DFT results

Ni$_{3}$GeSi$_{2}$ (P2$_{1}$/m), neutral germanium on the nickel site (next to 2 Ge, 4 Ni and 4 Si), 24 atoms per supercell, pure elements as reference | r2SCAN+rVV10 | E$_{f}$: 3.70 eV
Ge$_{2}$OF$_{4}$ (Cc), neutral vacant fluorine site (site 1 of 4), 28-atom supercell | TASK | total magnetization of the cell: 1 Bohr magnetons
strontium silver silicide SrAgSi (P6$_{3}$/mmc), neutral carbon interstitial defect, 24-atom supercell | rev-vdW-DF2 | density of states within about 0.4 eV of the Fermi energy: 0.592 states/eV per atom
VNi$_{8}$ intermetallic (I4/mmm), (101)-oriented surface, 9.4 Å thick film | r2SCAN (remark: doubtful) | density of states within about 0.2 eV of the Fermi energy: 1.057 states/eV per atom | spin polarization near the Fermi level: -53.03 % | maximum site-projected spin moment: 1.020 Bohr magnetons
RuRh7Pt4 (P-3m1) | vdW-DF3-opt1 (remark: doubtful: it includes the strain energy of another functional's geometry) | E$_{form}$: 0.00 eV per atom
Ba$_{2}$Sr$_{2}$PBr$_{5}$ (Immm) | HSE06 (remark: doubtful: two programs disagree under PBEsol) | mean atomic volume: 36.6 A^3/atom
PtZn$_{3}$ intermetallic (Pmmn) | r2SCAN+SOC | density of states within about 0.2 eV of the Fermi energy: 0.264 states/eV per atom
Sr2Ca2SiGe3N4 (Pm) | PBEsol | crystallographic density D$_{x}$: 4.672 g cm⁻³ | average distance from each atom to its closest neighbor: 2.026 angstrom | lattice parameter a: 7.246 angstrom | lattice parameter b: 3.689 angstrom | lattice parameter c: 7.412 angstrom | ∠(a, c) of the conventional cell: 90.05 deg
YScPt2 (Fm-3m), Hf substituting for Sc, 1 in 8 | r2SCAN | density of states within about 0.4 eV of the Fermi energy: 0.563 states/eV per atom
Nb$_{4}$B$_{2}$SnAs (P-6m2), vanadium substitutional on niobium (site 1 of 2), 1 in every 16 substituted | r2SCAN | lattice parameter a: 3.335 angstrom | lattice parameter c: 12.90 angstrom | average nearest-neighbor distance at the 3-coordinate dopant site: 2.213 angstrom | relative change in volume per atom: -0.992 %
Mg4Ag3Sn (R-3m), neutral Ag-on-Mg antisite (next to 7 Ag, 6 Mg and 1 Sn), 32-atom cell, from the pure elements | PBEsol | E$_{f}$: 0.36 eV
Y$_{4}$Co$_{2}$Ni$_{6}$SiGe$_{7}$ (I-42m) | r2SCAN | magnetic moment: 0.12 μ_B/atom
lithium praseodymium oxide LiPrO$_{2}$ (P2$_{1}$/c), (001)-oriented surface, 5.5 Å thick film | MACE-MPA-0 (machine-learned potential) | γ$_{surf}$: 0.80 J/m^2
TiSnS2Se2 (Imm2), (110) surface, 5.1 Å film | PBEsol | density of states within about 0.2 eV of the Fermi energy: 0.265 states/eV per atom
NbRh2Al, (110) film, about 8 Å thick, with Ga for the outermost Al | PBEsol | calculated band gap E$_{g}$: 0.00 eV
ZrSnSiGeO$_{8}$ (I-4m2) | evGW0@r2SCAN | calculated band gap E$_{g}$: 5.58 eV
MnB$_{4}$ (manganese tetraboride), slab cut parallel to the (010) plane, slab thickness of about 11 Å | HISS (remark: doubtful) | density of states within about 0.2 eV of the Fermi energy: 0.082 states/eV per atom
Mg8C8GeN15 (P1), middle pair | HISS | calculated largest eigenvalue gap in the neighborhood of the Fermi level: 2.251 eV | calculated HOMO-LUMO energy gap ΔE$_{HL}$: 2.251 eV
Ta2Mo9 (P-1), (100) surface, 15.5 Å film | r2SCAN+SOC | work function Φ: 4.06 eV
Sr$_{2}$MgMoO$_{6}$ (strontium magnesium molybdate) (P-1), arsenic substitutional on oxygen (site 1 of 3), 1 in every 18 substituted | PBEsol (remark: doubtful) | total magnetization of the cell: 0.500 Bohr magnetons | maximum site-projected spin moment: 0.198 Bohr magnetons
Ca4ZnO5 (I4) | r2SCAN | E$_{form}$: -2.84 eV per atom
CrN (chromium mononitride) (I4/mmm), titanium substitutional on chromium, 1 in every 16 substituted | HSE06 (remark: doubtful: it includes the strain energy of another functional's geometry) | substitution energy: -1.73 eV
Cu5Ge (C2/m), (100) surface, 15.3 Å film | LDA | density of states within about 0.2 eV of the Fermi energy: 0.276 states/eV per atom
columbite titania, rhenium substitutional on titanium, 1 in every 8 substituted | r2SCAN | substitution energy: 5.70 eV